ωB97M-V with measured sublimation enthalpies run on reaction CoCl2(g) → Co(s) + Cl2(g) (remark: this method missed its lab check) finished: change in enthalpy on reaction, ΔH, at 298 K = 0.98 eV
ωB97M(2) with measured sublimation enthalpies and rev-vdW-DF2's formation energy of the solid run on reaction MoI4(g) + Si3H8(g) → MoSi2(s) + SiI4(g) + 4 H2(g) (remark: the same calculation in ωB97M-V missed its lab check) finished: change in enthalpy on reaction, ΔH, at 298 K = -4.36 eV
CCSD(T) with measured sublimation enthalpies run on reaction Ir(MeCp)(chd)(g) + 9/2 CH3CH(CH3)OH(g) → Ir(s) + 9/2 CH3C(CH3)O(g) + 6 C2H4(g), chd: 1,3-cyclohexadiene finished: change in enthalpy on reaction, ΔH, at 298 K = 3.88 eV
CCSD(T) with measured sublimation enthalpies run on reaction 1/2 [RhCl(CO)2]2(g) + 1/3 H2(g) → Rh(s) + 2 CO(g) + 2/3 HCl(g) + 1/3 Cl(g) finished: change in enthalpy on reaction, ΔH, at 298 K = 1.61 eV
CCSD(T) with measured sublimation enthalpies run on deposition of Mo(s) from MoCl5(g) and 5/2 HCHO(g), releasing 5/2 CO(g) and 5 HCl(g) finished: change in enthalpy on reaction, ΔH, at 298 K = -1.05 eV
ωB97M(2) with measured sublimation enthalpies run on the reaction Ru(CH2CHCHCH2)(PhEt)(g) + 12 NH3(g) → Ru(s) + 12 HCN(g) + 20 H2(g), PhEt: ethylbenzene (remark: the same calculation in ωB97M-V missed its lab check) finished: change in enthalpy on reaction, ΔH, at 298 K = 21.05 eV
CCSD(T) with measured sublimation enthalpies and rev-vdW-DF2's formation energy of the solid run on reaction Ni(Me-amd)2(g) + Si2H6(g) → NiSi2(s) + HMe-amd(g) + CH3NCCH2(g) + CH2NH(g) + 3 H2(g), HMe-amd: N,N'-dimethylacetamidine, Me-amd: N,N'-dimethylacetamidinate finished: change in enthalpy on reaction, ΔH, at 298 K = 0.06 eV
ωB97M-V with measured sublimation enthalpies and rev-vdW-DF2's formation energy of the solid run on reaction NbCp(CO)4(g) + 4 SiH3Cl(g) → NbSi2(s) + 5/3 CH3CCH(g) + 2 SiCl2(g) + 4 CO(g) + 31/6 H2(g) (remark: this method missed its lab check) finished: change in enthalpy on reaction, ΔH, at 298 K = 4.56 eV
ωB97M-V with measured sublimation enthalpies and rev-vdW-DF2's formation energy of the solid run on gas-to-solid reaction forming one TiSi2(s) from Ti(C6H6)2(g) and 2 SiH3N(CH3)2(g), with 2 C6H6(g), 2 CH3NCH2(g) and 4 H2(g) as by-products (remark: this method missed its lab check) finished: change in enthalpy on reaction, ΔH, at 298 K = 0.04 eV
ωB97M(2) with measured sublimation enthalpies and rev-vdW-DF2's formation energy of the solid run on the reaction RuCp2(g) + Al(CH3)3(g) + 1.265 H2(g) → RuAl(s) + 37/17 CpH(g) + 36/17 CH4(g) (remark: the same calculation in ωB97M-V missed its lab check) finished: change in enthalpy on reaction, ΔH, at 298 K = -1.14 eV
ωB97M-V with measured sublimation enthalpies and rev-vdW-DF2's formation energy of the solid run on the reaction Co(acac)3(g) + 9/2 SiH2I2(g) → CoSi2(s) + 5/2 SiI2(g) + 9/2 C2H2(g) + 6 CO(g) + 21/2 H2(g) + 4 I(g), acac: acetylacetonate (remark: this method missed its lab check) finished: change in enthalpy on reaction, ΔH, at 298 K = 24.92 eV